DFT results

At the HISS level, a-InGaZnO₄:O_i (at a site where it rests at charge 0 as a peroxide ion, with O bonded to Ga at 1.91 Å, Ga at 2.08 Å, and O bonded to Zn at 2.00 Å, In at 2.17 Å, Fermi level at the conduction band minimum, against ½O2) (remark: a learned potential made the glass; not checked against measurements, and a related check on crystals missed; one site in one model) shows a formation energy (charge 0) of 1.12 eV.